DFT (PBEsol) gives BiCrF₆ (bismuth chromium fluoride) in R3̄, rhombohedral a lowest q = 0 optical phonon frequency ν_opt (minus sign if imaginary) of 102.6 cm^-1.